First-principles data

## K2AgAuZrTe4 [C222]
revTPSS results
ΔE_f: -0.73 eV per atom